Calculated properties

According to PBEsol on rescaled r²SCAN geometries, a suspended 0.59 nm diameter [2-1-10]-oriented nanowire of TaSi2 (#180) (Ta3Si6 per period, 9 atoms in total) (remark: not checked against measurements; partly reconstructed from the ideal cut) has an E − E_bulk per atom at 0 K of 1.435 eV per atom and a (E − E_bulk)/A at 0 K (A the nominal surface area) of 2.35 J/m². At the r2SCAN meta-GGA level, a free-standing 0.83 nm thick (110) film of PtAl2 (Fm-3m) (4 atomic layers) (remark: not checked against measurements) shows an E − E_bulk per atom at 0 K of 0.380 eV per atom and a (E − E_bulk)/A at 0 K (A the nominal surface area) of 1.49 J/m².